MACE-MPA-0 (machine-learned potential) predicts that Pb<sub>5</sub>SnZnSe<sub>7</sub> [R3m, rhombohedral] (at a pressure of 1.5 GPa) has a mean atomic volume of 27 A^3/atom.
PBEsol gives MgLa<sub>2</sub>Cu<sub>3</sub>Al<sub>4</sub> [P-4m2, tetragonal] (remark: without LO-TO splitting) a highest phonon wavenumber at q = 0 (without LO–TO splitting) of 328 cm-1.